DFT results

* tetragonal NiCu2 [I4/mmm]: PBEsol+DMFT calculated band gap 0.00 eV
* cubic CaZnAgIn [F-43m]: LDA (VWN) calculated band gap 0.00 eV